Simulation summary

Within GGA-PBEsol, wurtzite CuI, 180° domain wall, (31-40) wall plane (an IDB* broken by a kink at every 3.5 cells, which steps forward by shifting these kinks along, with both directions across the polar axis strained by -3%) (remark: not checked against measurements; a lower form on the path isn't counted) is found to have a γDW of -21.5 mJ/m² and a barrier to domain-wall propagation by one step, whole wall moving together of 51.9 mJ/m².